Calculations on the Ga–H complex (Ga_Si–H_i) in 4H-SiC (at the k site of Si, total magnetic moment 1 μ_B for q = -1 and 0 μ_B for q = -2) with HSE06 hybrid DFT (remark: one charge is never the lowest (negative U); the pair isn't bound at some charges) yield a generalised configuration coordinate offset ΔQ between the -1 and -2 charge states of 1.11 amu^½ Å and a maximum displacement of any atom between the q = -1 and q = -2 geometries of 0.24 Å.
Calculations on interstitial H next to interstitial N in wurtzite GaN in P63mc (net spin 1 μB at charge +1 and 0 μB at charge 0) with HISS yield a generalised configuration coordinate offset ΔQ between the +1 and 0 charge states of 2.04 amu^½ Å and a maximum displacement of any atom between the q = +1 and q = 0 geometries of 0.25 Å.
With HSE06 hybrid DFT, we obtain for Ti-site Cu (CuTi) in anatase (TiO2) (M_tot = 4 μ_B at q = +1, M_tot = 3 μ_B at q = 0) (remark: the same atoms are lower as another defect) a generalised configuration coordinate offset ΔQ between the +1 and 0 charge states of 2.52 amu^½ Å and a maximum displacement of any atom between the q = +1 and q = 0 geometries of 0.20 Å.
Calculations on N on Si's site next to S on Si's site in diamond cubic Si in Fd-3m (net spin 0 μB at charge +1 and 1 μB at charge 0) with HSE06 hybrid DFT (remark: depends on the cell's size) yield a generalised configuration coordinate offset ΔQ between the +1 and 0 charge states of 0.46 amu^½ Å and a maximum displacement of any atom between the q = +1 and q = 0 geometries of 0.02 Å.